crystal, system, functional, remark, change in adsorption energy from the clean surface (positive if weaker) [eV]
nitrogen adatom on (CH3)3CN-precovered molybdenum (110) (2.9 × 10¹⁴ (CH3)3CN per cm²), periodic surface cell of 1.75 square nanometres, rev-vdW-DF2, this method missed its lab check on clean surfaces; the clean surface's cell may differ in width, -0.08
CH3O adsorbate on ruthenium (10-15) with ethylbenzene preadsorbed at an areal density of 1.8 nm⁻², "1.69 nm² cell, PhEt: ethylbenzene", rev-vdW-DF2, this method missed its lab check on clean surfaces; the clean surface's cell may differ in width, 0.12